crystal  symmetry  case  functional  remark  result
dissociation of adsorbed Co(cyclo[C(CHCH₃)CHCHCHCH]) into Co* and cyclo[C(CHCH₃)CHCHCHCH]* on Co(0001)  -  -  harmonic transition-state theory on optB88-vdW//rev-vdW-DF2  the same calculation in rev-vdW-DF2 missed its lab check on barriers; an adsorbate's ring lies on the surface, and has nearly left its metal  log10 kf(200 °C) in s⁻¹ 10.4; log10 kf(300 °C) in s⁻¹ 10.8; log10 kf(400 °C) in s⁻¹ 11.0
hydroxylated α-cristobalite SiO₂(101) with 4.9 single silanols per nm²  -  reaction O-V(NMe2)3* → O-V(NMe2)(NMeCH2)* + HNMe2 (hydrogen transfer between ligands; following O-H* + V(NMe2)4 → O-V(NMe2)3* + HNMe2; the grafted V is bonded to one O of the surface), 1.63 nm² cell  rev-vdW-DF2//r2SCAN+rVV10  not checked against measurements; the initial surface has a lower form; the reference surface isn't in its lowest form  reaction energy to the separated products 1.45 eV; reaction energy with products still adsorbed 0.53 eV
bare monoclinic ZrO2(-111)  -  ordered monolayer of the phosphonic acid C7H9O3P (R-PO(OH)2 → RPO3H* + H*, R = benzyl, H* on a surface anion), 2.25 molecules per nm², 1 per cell  rev-vdW-DF2  protons moved, so the layer isn't quite the equation's product  number of adsorbate–surface bonds averaged over the molecules 3 per molecule; average O–Zr bond length (molecule–surface) 2.19 Å
hydrogen interstitial defect in amorphous In-Ga-Zn oxide of metal composition In:Ga:Zn = 1:1:4  -  156-atom sample no. 6, Fermi level at the conduction band minimum, against ½H2  DD-PBE0  a learned potential made the glass; not checked against measurements  E_form at the most stable site (OH beside 2 trapped e⁻, q = -1) 0.01 eV
Al3 Ni2  P3̄m1  hafnium substituting for aluminum, the lowest of the inequivalent sites  optB86b-vdW on r2SCAN geometries  not checked against measurements  solution energy of Hf relative to bulk Hf and bulk Al 0.99 eV
gaseous Zr(NMe2)3(O2CH)  -  name: tris(dimethylamido)(formato)zirconium  ωB97X-D3(BJ)  -  Zr Hirshfeld charge 0.67 e; lowest net charge (Hirshfeld) on an individual dimethylamide ligand -0.15 e; max q_Hirshfeld(NMe2 ligand) -0.10 e; Hirshfeld charge on the HCO₂ ligand -0.28 e
copper (Cu)  Fm3̄m  substitutional Co-Mn pair (both on Cu sites), 108-site supercell, 3.57 Å apart, on lattice sites 3.57 Å apart, sharing 4 host neighbours, parallel moments  DFT (r2SCAN)  -  V_rel(pair) − ΣV_rel(isolated defects) -0.1 Å³; largest displacement among the host lattice atoms 0.03 Å; Co Bader charge 0.20 e; closest Co-Cu contact 2.53 Å; distance of the cobalt atom from its nominal lattice position 0.00 Å; Mn Bader charge 0.72 e
baddeleyite-type hafnium oxide  -  hafnium–oxygen divacancy, on the O site with 3 Hf neighbours at a mean 2.08 Å, net spin 0 μB at charge -2 and 1 μB at charge -3, in a metastable form at charge -3  HISS  such values missed their lab check  vertical optical transition energy for electron ionization at q = -3 2.23 eV
the gas-phase dissociation FeCpEt(CO)2⁻ → FeEt(CO)2⁻ (rearranged) + Cp  -  -  ωB97M-V//ωB97X-D3(BJ)  not checked against measurements; the double hybrid and the other functionals disagree; spin-contaminated  fragmentation energy at 0 K 2.39 eV
underdense amorphous InGaZnO₄ of density 4.75 g/cm³  -  O atom (neighbours Ga at 1.82 Å (which has 4 O), Zn at 1.88 Å (3 O), In at 2.54 Å (4 O); 3.37 Å from the defect) at an O vacancy (charge 0; the missing O was bonded to 2 In and 1 Ga; nearest metals In at 1.5 Å, Ga at 1.9 Å, Zn at 3.0 Å, In at 3.1 Å and Ga at 3.4 Å)  r2SCAN with half a core hole  such values missed their lab check; a learned potential made the glass; includes a lasting rearrangement of the glass  O K-edge XAS onset shift vs. the same atom in the defect-free structure -0.71 eV; O K-edge absorption centroid shift relative to the same atom without the defect -0.07 eV
aluminum nitride (AlN)  -  germanium substituting for aluminum paired with scandium substituting for aluminum, charge 0, spin 1/2, about C1 symmetry, nucleus: Al with 4 N at 1.88 to 1.89 Å, 3.17 Å from the atom with the most spin  hybrid DFT (HSE06)  this charge is never the stable one; the isotropic part lacks core polarization  ²⁷Al principal hyperfine constant Aii (smallest in magnitude) 29.8 MHz; ²⁷Al principal hyperfine constant Aii (middle in magnitude) 29.9 MHz; ²⁷Al principal hyperfine constant Aii (largest in magnitude) 36.0 MHz
amorphous Ga-Zn mixed oxide with a molar Ga-to-Zn ratio of 5:1  -  Ga atom (bonded to 4 O; 3.02 Å from the defect) at interstitial H (charge -1; as a hydroxyl; nearest metals Ga at 2.4 Å, Ga at 2.5 Å, Zn at 2.8 Å, Ga at 2.9 Å and Ga at 3.0 Å)  DFT (r2SCAN)  not checked against measurements; a learned potential made the glass; metals trap two of the electrons; includes a lasting rearrangement of the glass; without the cell's charged background, about 0.2 eV higher per unit of positive charge; with the core hole its sign may differ  Ga 1s binding energy shift without final-state effects, relative to the Ga average in the defect-free film -0.07 eV; defect-induced initial-state shift in the Ga 1s binding energy of the same atom 0.06 eV
Si(OEt)4 adsorbed on a free monolayer of WSe2  -  coverage 0.66 per nm², intact  ωB97M-V//r2SCAN+rVV10  not checked against measurements  binding energy to the surface (negative if bound) -0.87 eV
α-alumina  -  interstitial carbon, charge -2  DFT-PBEsol  -  3rd shortest C–Al interatomic distance 1.98 Å; spring constant for stretching between carbon and the 3rd closest aluminum atom 8.4 eV/Å²; C–Al distance (4th nearest Al atom) 1.98 Å; C–Al stretching force constant for the 4th nearest Al atom 7.0 eV/Å²
HfO2/SiO2 on Si(001)  -  O atom (bonded to 1 Si at 1.62 Å and 1 Sb at 2.01 Å with an angle of 148°; bonded to the added Sb; 0.1 Å into the amorphous SiO2 from the Si/SiO2 interface at the channel's upper face) at a Si dangling bond (backed by two Si and one O) with Sb in place of the Si (charge 0; 0.3 Å into the Si from the Si/SiO2 interface at the channel's upper face) in a stack  PBEsol ΔSCF on HSE06 geometries  atoms' shifts narrowly missed their lab check; one small model of the interface  O 1s core-electron binding energy (CEBE) minus its mean inside the amorphous SiO₂ on the channel's top face without the defect -1.85 eV; O 1s shift, initial-state part, relative to the mean line inside the defect-free amorphous SiO₂ on the upper face of the channel -0.39 eV; ΔEFS(O 1s) relative to the mean line in defect-free amorphous SiO₂ on the channel's upper face -1.46 eV
Al(CH₃)₃ + Si₂Cl₆ → Al(SiCl₃)(CH₃)₂ + SiCl₃CH₃ (silylation, gas phase)  -  -  transition-state theory with Eckart tunneling on PW6B95-D3(BJ)//ωB97X-D3(BJ)  not checked against measurements  log10 of the high-pressure-limit rate constant (cm³ molecule⁻¹ s⁻¹) at 100 °C -27.3; log10 of the high-pressure-limit rate constant (cm³ molecule⁻¹ s⁻¹) at 200 °C -24.8; log10 of the high-pressure-limit rate constant (cm³ molecule⁻¹ s⁻¹) at 300 °C -23.1; log10 of the high-pressure-limit rate constant (cm³ molecule⁻¹ s⁻¹) at 400 °C -21.9
CHNH* → CNH* + H* on Al/Ru-terminated RuAl(110)  -  -  r2SCAN+rVV10//rev-vdW-DF2  not checked against measurements; the slab's lower magnetic state isn't used  reaction energy E_rxn, non-interacting separate adsorbates -0.06 eV
gas-phase dissociative ionization e⁻ + CoCp(CO)(thf) → CoCp(CO) + THF⁺ + 2 e⁻  -  thf: tetrahydrofuran  B2GP-PLYP-D3(BJ)//ωB97X-D3(BJ)  not checked against measurements; a ground state's spin is unsure; spin-contaminated  0 K thermochemical threshold energy 9.14 eV
near-interfacial O_i defect in an a-HfO₂/a-Al₂O₃ stack  -  0.9 Å into the amorphous HfO2 from interface 1, bonded to 1 Hf + 1 O at charge +2, bonded to 2 Al + 1 Hf at charge -2  HISS  one site in one model; includes a wider rearrangement of the stack; not converged with the cell's size; its depth differs with its charge; the same calculation in HSE06 missed its lab check  effective correlation energy U_eff at charge state 0 0.48 eV; effective correlation energy U_eff at charge state -1 -1.04 eV
amorphous Ga-Zn oxide (Ga:Zn = 1:2)  -  Zn atom (bonded to 4 O; 3.54 Å from the defect) at interstitial H (charge +1; as a hydroxyl; nearest metals Ga at 2.4 Å, Zn at 2.5 Å, Zn at 2.6 Å, Zn at 2.8 Å and Ga at 2.9 Å)  DFT (r2SCAN)  such values missed their lab check; a learned potential made the glass; includes a lasting rearrangement of the glass; the sign means little, as η is near 1  ⁶⁷Zn C_Q -15.6 MHz; asymmetry ηQ of the quadrupole coupling tensor 0.95
second activated complex formed when an aqueous OH⁻ ion cleaves the indium–arsenic bond of the InAs model compound In(OH)₂(H₂O)-AsH₂  -  4 further explicit waters, etchant at 1 mol/L, hydrolysis; at this point: H transfer  B3LYP-D4/C-PCM  -  In-As bond distance (bond to the leaving group) 4.072 Å; modulus of the imaginary frequency ωi 1255 1/cm
diamond cubic Si  Fd-3m  Sb on Si's site next to Te on Si's site, charge 0, spin 1/2, about C3v symmetry, nucleus: Sb with 3 Si at 2.54 Å and 1 Te at 3.25 Å, part of the defect, 4.05 Å from the atom with the most spin  hybrid DFT (HSE06)  the cell is far too small for this state; rough, as it's sensitive to the k-mesh; the isotropic part lacks core polarization  ¹²¹Sb principal hyperfine coupling constant of smallest magnitude -10.9 MHz; A(¹²¹Sb) principal value (second largest in magnitude) -16.4 MHz; largest-magnitude principal value of the ¹²¹Sb hyperfine tensor -16.4 MHz
SiO₂/4H-SiC stack with (0001) and (000-1) interfaces  -  Si atom (bonded to 3 C at 1.75 to 1.80 Å; 3.6 Å from the defect's centre; 1.2 Å into the 4H-SiC from the interface at the Si face (0001) of 4H-SiC) at a C dangling bond (backed by three Si, a C adatom over a second-layer C) with N in place of the C (charge 0; 0.3 Å into the amorphous SiO2 from the interface at the Si face (0001) of 4H-SiC) in a stack  PBEsol ΔSCF on HSE06 geometries  atoms' shifts narrowly missed their lab check; one small model of the interface; atoms move off their sites; the frozen core made Si's shifts 12% too large in test molecules  Si 2p core-level shift relative to the mean binding energy inside defect-free 4H-SiC 0.32 eV; ΔE_init(Si 2p) relative to the mean binding energy inside defect-free 4H-SiC 0.52 eV; total minus initial-state Si 2p core-level shift, both referenced to the mean line inside defect-free 4H-SiC -0.20 eV
amorphous In-Ga-Zn oxide (In:Ga:Zn = 3:1:1)  -  O atom (bonded to 2 In, 1 Ga and 1 Zn; 2.73 Å from the defect) at an O vacancy (charge +2; the missing O was bonded to 3 In; nearest metals In at 2.4 Å, In at 2.5 Å, In at 3.0 Å, Zn at 3.1 Å and In at 3.2 Å)  DFT (r2SCAN)  such values missed their lab check; a learned potential made the glass  ¹⁷O C_Q 2.64 MHz; asymmetry ηQ of the quadrupole coupling tensor 0.65